compound; space group; system; method; remark; calculated E_gap [eV]
LaRhGe; I4_1md, tetragonal; (100) surface, d_slab = 8.7 Å; HSE; -; 0.0
Li3NbO4; I4/mmm; (100) surface, 8.2 Å film; HSE; -; 4.5
Lu2CCl2; C2/m; -; PBEsol+D3(BJ); -; 0.7
CaMgSe2; Amm2, orthorhombic; -; MS1; -; 2.7
LaNiGa; P6_3/mmc, hexagonal; -; HSEsol; -; 0.0
Pt5Al; C2/m; (100) surface, 22.9 Å film; HSE; -; 0.0
Y2IrSi2; C2/m, monoclinic; -; r²SCAN+SOC; -; 0.0
ordered Mg0.5Zn0.5Sc; P4mm, tetragonal; (110) surface, d_slab = 6.6 Å; HSE; -; 0.0
MgMo2Si2; P4/mbm, tetragonal; (100) surface, d_slab = 9.9 Å; HSEsol; -; 0.0
MgPt8; I4/mmm, tetragonal; -; rev-vdW-DF2; -; 0.0
BaCrS2; P4/nmm, tetragonal; (001) surface, d_slab = 9.0 Å; HSE; doubtful; 0.9
RhSn4; P4/nbm, tetragonal; (100) surface, d_slab = 12.6 Å; HSE12; -; 0.0
TaRh2; Cmcm, orthorhombic; (001) surface, d_slab = 3.9 Å; HISS; -; 0.0
Rb2CdF4; I4/mmm, tetragonal; (001) surface, d_slab = 13.8 Å; GGA-PBEsol; -; 3.9
B5N4P; I-4, tetragonal; -; HSE; -; 4.3
Zr2Ti3Si4; P2_1/c, monoclinic; (010) surface, d_slab = 6.8 Å; HSE; -; 0.0
Zr4CuC2N; R-3m, rhombohedral; (11-20) surface, d_slab = 8.2 Å; GGA-PBEsol; -; 0.0
PbSnMgSe3; C2, monoclinic; -; HSE; -; 0.8
ordered Mg0.5Zn0.5Te; Pna2_1, orthorhombic; (100) surface, d_slab = 11.4 Å; HISS; -; 3.3
NbMnIrAl; F-43m, cubic; (110) surface, d_slab = 4.3 Å; HISS; -; 0.0
CoPdNi3; R3m, rhombohedral; (11-20) surface, d_slab = 3.8 Å; GGA-PBEsol; -; 0.0
Rh2CoAl; P3m1; (11-20) surface, 4.0 Å film; PBEsol+DMFT; -; 0.0
CaAuAgIn; F-43m, cubic; -; HSE; -; 0.0
ordered In0.4Ga0.6As0.2Sb0.8; Imm2, orthorhombic; (010) surface, d_slab = 4.4 Å; HSE; -; 1.1